Simulation summary

[RPBE] N atom adsorbed on the clean Cu(111) surface, 1.14/nm² coverage: shortest N(adsorbate)-Cu(surface) bond length = 1.85 Å